Computed values

When gaseous HfCpMe3 (name: (cyclopentadienyl)trimethylhafnium) is calculated with ωB97M-V//ωB97X-D3(BJ) (remark: not checked against measurements; the ion is at best metastable), the AEA is -0.30 eV and the vertical detachment energy of the anion is 0.32 eV. When gaseous Ge(CH2tBu)Cl2 (name: dichloro(neopentyl)germanium) is calculated with ωB97M-V//ωB97X-D3(BJ) (remark: not checked against measurements), the AEA is 2.89 eV.